{"formula": "Hf2ZrC3 (110)", "sg": "I4/mmm", "case": "9.3 Å thin film", "xc": "vdW-DF3-opt2", "near-Fermi-level density of states (DOS, window half-width ≈ 0.2 eV) [states/eV per atom]": 0.168}
{"formula": "Ba3Fe2SnO9", "sg": "P-3m1", "xc": "rSCAN", "magnetic moment per atom [Bohr magnetons per atom]": 0.53}
{"formula": "GaAl2N2As", "sg": "P1", "xc": "v2-sregTM", "near-Fermi-level density of states (DOS, window half-width ≈ 0.4 eV) [states/eV per atom]": 0.056}
{"formula": "Zr2Sn", "sg": "Pnma", "case": "(100) surface, 5.9 Å film", "xc": "mTASK", "vacuum work function [eV]": 3.20}
{"formula": "LaNiRhSn2 (100)", "sg": "P4/nmm", "case": "8.8 Å thin film", "xc": "r²SCAN", "near-Fermi-level density of states (DOS, window half-width ≈ 0.2 eV) [states/eV per atom]": 0.703}
{"formula": "Sn2PtSe6", "sg": "C2/m", "case": "Bi atom occupying a Se lattice site (next to 1 Pt and 2 Sn), 1/18 substitution", "xc": "rev-vdW-DF2", "remark": "doubtful: it includes the strain energy of another functional's geometry", "ΔE_sub [eV]": 1.13}
{"formula": "Ti2Pd2In (100)", "sg": "P4/mbm", "case": "3.7 Å thin film", "xc": "GGA-PBEsol", "near-Fermi-level density of states (DOS, window half-width ≈ 0.2 eV) [states/eV per atom]": 1.610}
{"formula": "NbRuNiAl (110)", "sg": "F-43m", "case": "8.6 Å thin film", "xc": "DFT-LDA", "remark": "doubtful: it includes the strain energy of another functional's geometry", "surface energy per unit area [J/m2]": 2.21}